Within ωB97X-D3(BJ) (ωB97X-V for some structures), a ligand-exchange intermediate for NiCl2(g) + SiH2Cl2(g) → NiHCl(g) + SiHCl3(g) (spin multiplicity 3, containing both old and new bonds) is found to have a ΔS with respect to the free reactants at 298 K and 1 bar of -144.7 J/(mol K).
the reaction Ir(hfac)(CO)2(g) + 25/2 H2(g) → Ir(s) + 2 CO2(g) + 5 CH4(g) + 6 HF(g) (hfac: hexafluoroacetylacetonate) was studied in ωB97M-V with measured sublimation enthalpies (remark: this method missed its lab check), where its ΔH_rxn(298 K) equals -9.55 eV.
the aqueous oxidation of the Ge-H bond of GeH2(GeH3)-H (a germanium cluster model) by H2O2 with HF (1 mol dm⁻³ preassociated etchant, 3 further water molecules treated explicitly, oxidation in one elementary step) was studied in ωB97M-V/C-PCM//B3LYP-D4 (remark: this method missed its lab check; the change with temperature is unreliable; B3LYP-D4 and ωB97M-V disagree, so the saddle may be misplaced; probably too high, as this functional overestimates saddles with a long O-O bond; ωB97M-V's barriers for Ge and SiGe are far above those from measured etch rates), where its lg(k/s⁻¹) per bond from Eyring theory at 80 °C and c(preassociated etchant) = 1 mol/L equals -13.2.
The vacancy–lanthanum complex (V_O–La_Zr) in ordered Hf0.5Zr0.5O2 (Pc, monoclinic) (polar orthorhombic phase, Hf and Zr in alternate (001) planes, charge 0, spin 1/2, on the O site with 1 Hf and 2 Zr at a mean 2.11 Å, about C1 symmetry, nucleus: O with 2 Hf at 2.05 to 2.13 Å and 1 Zr at 2.17 Å, 2.13 Å from the atom with the most spin) was studied in PBEsol on HSE06 geometries, where its isotropic ¹⁷O HFCC equals -6.80 MHz, its ¹⁷O anisotropic hfi parameter (A∥ − a)/2 equals -1.49 MHz, its quadrupolar coupling constant χ of oxygen-17 equals 2.05 MHz and its ∫(ρ↑ − ρ↓) dV over the atom's Voronoi cell equals 0.033 electrons.
Within DFT-LDA, a bilayer of GaSe-type GaInTe2 (Te-Ga-In-Te from the bottom) on GaSe-type GaInTe2 (Te-In-Ga-Te from the bottom) sliding from AbbA BccB to AbbA CaaC stacking (sites labeled bottom to top, uppercase for anions and lowercase for cations) (remark: not checked against measurements) is found to have an energy per unit length of a shear soliton (FK model) of 0.796 eV/nm, a tensile domain wall energy (Frenkel-Kontorova model) of 1.298 eV/nm and a tensile DW width (FK model) of 5.13 nm.
the reaction Ni(CH2CHCH2)(Cp)* → Ni(Cp)* + CH2CHCH2* on Si-terminated NiSi2(111) precovered with 5.2 CH2CHCH2 per nm² (1.15 nm² cell) was studied in RPBE//rev-vdW-DF2 (remark: the barrier may be too high, as the path starts above the reactants' lowest state; counts from the reactant's rearranged layer; the top may be too high, as its layer is in a higher form than the reactant's; the search may have missed a lower arrangement of the layer; the path may rise further; a lower path may have been missed; only an estimate, as no saddle converged), where its transition-state energy relative to the gas-phase reactant equals 5.56 eV.
Substitutional cadmium on the titanium site in tetragonal TiSrO3 (I4/mcm, tetragonal) (charge -2, atom: Sr with 12 O at 2.59 to 2.98 Å, 3.4 Å from the defect) was studied in r2SCAN ΔSCF (remark: such values missed their lab check, which had only other elements), where its Sr 3d binding energy shift with respect to the pristine bulk equals 0.15 eV, its initial-state Sr 3d binding-energy shift with respect to the pristine crystal equals 0.16 eV and its final-state term of the Sr 3d CLS (referenced to the defect-free bulk) equals -0.01 eV.
Within r²SCAN, the silicon–nitrogen complex (Si_Y–N_O) in bixbyite Y2O3 (charge +4, C1 symmetry, local vibrational mode: the 4th highest of 6) is found to have a mode kinetic energy fraction on O at 1.65 Å from the defect's Si of 0.43, a mode kinetic energy fraction on O at 1.63 Å from the defect's Si of 0.19, a mode kinetic energy fraction on the defect Si of 0.14, a mode kinetic energy fraction on O at 1.62 Å from the defect's Si of 0.14 and a mode kinetic energy fraction on the defect N of 0.06.
An O atom (bonded to 3 In and 1 Zn; 2.50 Å from the defect) at an O vacancy holding two H (charge 0; as two H on metals; the missing O was bonded to 3 In and 1 Zn; nearest metals Zn at 1.9 Å, In at 2.1 Å, In at 2.2 Å, In at 2.8 Å and In at 3.0 Å) in amorphous In-Zn mixed oxide with a molar In-to-Zn ratio of 1:1 was studied in HSE06 on r2SCAN geometries (remark: such values missed their lab check; a learned potential made the glass), where its ¹⁷O quadrupole coupling constant (C_Q) equals 2.47 MHz.
Within G0W0@ωB97X-D3(BJ)//ωB97X-D3(BJ), gaseous HfCl3(dmp) (name: trichloro(3-dimethylaminopropyl)hafnium) (remark: not checked against measurements) is found to have a binding energy of the occupied level numbered 19 from the HOMO, degenerate sets counted once of 20.9 eV, a binding energy of the occupied level numbered 20 from the HOMO, degenerate sets counted once of 22.6 eV, a binding energy of the occupied level numbered 21 from the HOMO, degenerate sets counted once of 23.8 eV, a binding energy of the occupied level numbered 22 from the HOMO, degenerate sets counted once of 23.9 eV, a binding energy of the occupied level numbered 23 from the HOMO, degenerate sets counted once of 24.5 eV and a binding energy of the occupied level numbered 24 from the HOMO, degenerate sets counted once of 24.8 eV.
The etch step (*Si)2(*SiH)Si• + C2F6(g) → (*Si)2(*SiH)SiF + CF3(CF2)(g) (the dangling bond taking F from C2F6) on hydrogen-passivated Si(100)-2×1 surface with one hydrogen atom on each dimer atom (cell area 1.18 nm²) was studied in HSE06-D3(BJ)//r2SCAN+rVV10 (remark: its k-points omit Γ, so the gap may be too wide), where its bottom of the slab's unoccupied states relative to vacuum at the end of the step, with any evolved gas removed equals -3.61 eV.
the reaction SiH3N(CH3)2* → N(CH3)2* + SiH3* on Ru/Si-terminated CsCl-type RuSi(110) precovered with 12.3 O per nm² (supercell area of 0.97 nm²) was studied in harmonic transition-state theory on optB88-vdW//rev-vdW-DF2 (remark: the same calculation in rev-vdW-DF2 missed its lab check on clean surfaces' barriers; the surface itself rearranges; the layer rearranges into a lower form than its reference; an adsorbed state may be short-lived; it may split as it lands; counts from the reactant's rearranged layer; the top may be too high, as its layer is in a higher form than the reactant's; the search may have missed a lower arrangement of the layer; may include a further rebuilding of the surface; may be too fast, as any rise to the separated fragments isn't counted), where its log₁₀ of the forward rate constant kf (s⁻¹) at 200 °C equals -10.6, its log₁₀ of the forward rate constant kf (s⁻¹) at 300 °C equals -7.1 and its log₁₀ of the forward rate constant kf (s⁻¹) at 400 °C equals -4.6.
Within TASK, a near-interface Si vacancy at SiO2 on Si(001) (model 3) (d = 2.1 Å into Si from interface 1, 4 bonded Si neighbours) (remark: one site in one model; the defect moves or rebonds away from this site; includes a wider rearrangement of the stack; its rebonding leaves an atom further out short of a bond; the same calculation in HSE06 missed its lab check) is found to have a +1/0 CTL with respect to the VBM of Si of 0.28 eV and a 0/-1 CTL with respect to the VBM of Si of 0.42 eV.
Within r²SCAN, a Zn atom (bonded to 5 O; 3.86 Å from the defect) at interstitial H (charge +1; as a hydroxyl; nearest metals In at 2.3 Å, In at 2.5 Å, In at 2.6 Å, Zn at 2.7 Å and In at 2.8 Å) in amorphous oxide with a metal composition of In:Ga:Zn = 3:2:1 (remark: not checked against measurements; a learned potential made the glass; without the cell's charged background, about 0.2 eV higher per unit of positive charge; with the core hole its sign may differ) is found to have an initial-state chemical shift of the Zn 1s binding energy from its mean in the defect-free film of 0.15 eV and a Zn 1s binding energy shift in the initial-state approximation, relative to the same atom without the defect of 0.04 eV.
Within r2SCAN molecular dynamics, the recoil ejection of O from the surface of clean Ru(0001) + 11.9 O/nm² (0.76 nm² slab at 0 K, outermost O with 3 bonds to substrate Ru, launched at 5.392 eV along the outward normal, single run) is found to have an E⊥(O) at t = 7.06 fs of 3.66 eV, an E⊥(O) at t = 16.97 fs of 1.40 eV, an E⊥(O) at t = 32.61 fs of 0.63 eV and an E⊥(O) at t = 53.61 fs of 0.36 eV.
Within r²SCAN, yttrium diffusing by the vacancy mechanism in Ti2N (P4_2/mnm, tetragonal) (substitutional on the Ti site, paired with a Ti vacancy, chemical potentials limited by the elemental phases or spontaneous vacancy formation, competing compounds neglected) (remark: this method missed its lab check; diffusion in real samples may be far faster) is found to have a Ti-rich activation energy for diffusion via equilibrium vacancies of 5.96 eV and a N-rich activation energy for diffusion via equilibrium vacancies of 3.76 eV.